Simulation summary

We ran rev-vdW-DF2 on MoI* on the Si-terminated hexagonal MoSi₂(101̄1) surface and found that its shortest interfacial Mo–Si bond, adsorbate Mo to surface Si is 2.32 Å, its shortest adsorbate-surface Mo-Mo bond length is 2.65 Å and its Mo–I bond length in the adsorbate is 2.62 Å.